Calculations on Na2PtO3 in C2/m with r2SCAN meta-GGA yield a net magnetization of 0.00 μB per atom.

With r2SCAN+rVV10, we obtain for LaNa3Br6 in R-3 a net magnetization of 0.00 μB per atom.

With r2SCAN meta-GGA, we obtain for LiSc2Rh in Fm-3m a net magnetization of 0.00 μB per atom.

With r2SCAN meta-GGA, we obtain for CuBr in P63/mmc a net magnetization of 0.00 μB per atom.

Calculations on Cu3Fe4ThO12 in Im-3 with r2SCAN meta-GGA yield a net magnetization of 0.75 μB per atom.

Calculations on double perovskite MnCoSm2O6 with r2SCAN+U (remark: 4f moments left out) yield a net magnetization of 0.60 μB per atom.

With r2SCAN meta-GGA, we obtain for MnLaGe3 in P63/mmc a net magnetization of 0.62 μB per atom.

Calculations on pyrochlore Lu2Ge2O7 with HSE06 hybrid DFT yield a net magnetization of 0.00 μB per atom.

With r2SCAN+U+rVV10, we obtain for Sr2MnTaO6 in I4/m a net magnetization of 0.00 μB per atom.

With r2SCAN+rVV10, we obtain for CuTe in P42/mnm a net magnetization of 0.00 μB per atom.

Calculations on ordered Mg0.5Zn0.5S in Pna21 with r2SCAN+rVV10 yield a net magnetization of 0.00 μB per atom.

With r2SCAN+rVV10, we obtain for Rb(HF)F·H2O in P21 a net magnetization of 0.00 μB per atom.

With r2SCAN meta-GGA, we obtain for SrTi2Bi2O in P4/mmm a net magnetization of 0.00 μB per atom.

With GGA-PBE, we obtain for Au3PtRbCs4 in P63/mmc a net magnetization of 0.00 μB per atom.

Calculations on RhNa2P in P4/nmm with r2SCAN meta-GGA yield a net magnetization of 0.00 μB per atom.

With GGA-PBE, we obtain for BeCaSbH in P3m1 a net magnetization of 0.00 μB per atom.

Calculations on TlFeCl4 in Pmn21 with GGA-PBE yield a net magnetization of 0.00 μB per atom.

Calculations on RbCuCl2F in I4/mcm with r2SCAN meta-GGA yield a net magnetization of 0.00 μB per atom.

Calculations on CrLiK2F6 in Fm-3m with r2SCAN+rVV10 yield a net magnetization of 0.00 μB per atom.

Calculations on Ta2W3Os4 in I4/mmm with r2SCAN meta-GGA yield a net magnetization of 0.00 μB per atom.

Calculations on CoRbFr2F6 in Fm-3m with r2SCAN+U (remark: the magnetic order is undecided) yield a net magnetization of 0.00 μB per atom.

With GGA-PBE, we obtain for CoTiB in Pnma a net magnetization of 0.00 μB per atom.

Calculations on Y3GaGe in Cmmm with r2SCAN meta-GGA yield a net magnetization of 0.00 μB per atom.

With r2SCAN meta-GGA, we obtain for BaSr2WO6 in I-4 a net magnetization of 0.00 μB per atom.